Q: What does r²SCAN give for SnAl4Ga3Ba2 in P-4m2?
A: The states at the Fermi level is 0.23 per eV per atom.

Q: What does r²SCAN+U give for VSrF5 in P2_1/c?
A: The electrons per atom (filled shells, V 3d) is 2.9, the band centre from the valence band top (filled shells, V 3d) is -2.37 eV, the electrons per atom (filled shells, F 2p) is 5.7 and the band centre from the valence band top (filled shells, F 2p) is -4.70 eV.

Task: estimate the r²SCAN result for GaMnY3S7 in P6_3.
Answer: net magnetic moment 0.0 μB per atom

Q: What does r²SCAN give for Zr2PuLi2Se6 in C2/m?
A: The states at the Fermi level is 0.35 per eV per atom.

Q: What does r²SCAN+rVV10 give for Ga3Cs5Se7 in C2/m?
A: The energy above hull is 7 meV/atom, the cohesive energy is 3.36 eV/atom and the density is 4.47 g/cm³.

Task: estimate the r²SCAN result for Pd6Gd3Sb5 in Pmmn.
Answer: states at Fermi level with spin-orbit coupling 0.41 per eV per atom

Q: What does r²SCAN give for AlH2P3O10 in P2_1/c?
A: The electrons per atom (filled shells, O 2p) is 5.0 and the band centre from the valence band top (filled shells, O 2p) is -2.95 eV.

Task: estimate the r²SCAN+SOC result for Ag2TlCsCl4 in I222.
Answer: valence spin splitting 0.00 meV and conduction spin splitting 0.00 meV